Simulation summary

Crystal; Symmetry; Case; Theory; Remark; Result
MgBe2N2; No. 164; -; GW (G0W0@PBE); -; calculated band gap 5.7 eV
Cu2GaAlSe4; I-4; -1% uniaxial strain along [001]; MACE-MPA-0 (machine-learned potential); -; volume 22 Å³/atom
AgTe; No. 194; -; PET-OMat-S (machine-learned potential); -; formation energy 0.0 eV/atom
ZrI4 (zirconium tetraiodide); No. 215; under biaxial strain of -1% in the (001) plane; rev-vdW-DF2; doubtful; mean electron effective mass 1.82 m_e
Ca2Cr2O5; No. 55; under biaxial strain of +2% in the (001) plane; r²SCAN; not the ground state; "lattice constant a 5.456 Å; lattice constant b 10.23 Å; lattice constant c 3.848 Å; density 4.085 g/cm³; mean distance to the nearest neighbour 2.016 Å; shortest distance from O to its first shell of neighbours 1.878 Å"
Rb2PtC2; No. 164; -; GGA-PBE; -; bulk modulus 36 GPa
AsNbO4; Cmmm; -; SevenNet-l3i5 (machine-learned potential); without LO-TO splitting; highest zone-center phonon frequency 671 cm-1
Pb8SeTe7; No. 12; +1.6% uniaxial strain parallel to [010]; PET-MAD-S 1.6 (machine-learned potential); -; "energy relative to the unstrained cell 0.937 meV/atom; uniaxial stress, positive in tension 0.546 GPa"